First-principles data

Task: estimate the rev-vdW-DF2 result for the band of the symmetric Si-O stretch of OH bonded to Si (mixed with the Si-O stretch of OH bonded to Si; bend of OH bonded to Si; one mode per cell) at the reacting site before the step O-H* + SiMe3Cl → O-SiMe3* + HCl on amorphous SiO2 surface model (OH coverage = 4.1 nm⁻²) (supercell cross-section 1.5 nm²) (remark: such values missed their lab check in r2SCAN+rVV10; one small patch, and a learned potential made the glass).
Answer: harm. freq. 945 cm⁻¹